β-Ga2O3 (C2/m), In on Ga's site next to Mg on Ga's site, charge 0, spin 1/2, on the Ga site with 6 O at a mean 2.00 Å and the Ga site with 6 O at a mean 2.00 Å, about C1 symmetry, nucleus: O with 2 Ga at 1.80 to 1.82 Å and 1 Mg at 1.97 Å, 2.87 Å from the atom with the most spin
functional: HSE06
p-orbital spin population in the atom's PAW sphere: 0.025 electrons

m-HfO2, pair made of a tungsten substitutional on hafnium and an oxygen vacancy defect, charge +2, spin 1, on the O site with 3 Hf at a mean 2.08 Å, about C1 symmetry, nucleus: O with 1 W at 2.17 Å and 3 Hf at 2.17 to 2.23 Å, 2.17 Å from the atom with the most spin
functional: HSE06
p-orbital spin population in the atom's PAW sphere: 0.014 electrons